Simulation summary

[r²SCAN] fluorine solute at the Σ7 CSL symmetric tilt boundary (321)[-111] in fcc iridium, one solute atom per 0.83 nm² (remark: not checked against measurements): free surface segregation energy E_seg (bulk Ir substitutional reference, most stable site on either fracture surface, exothermic negative) = -4.94 eV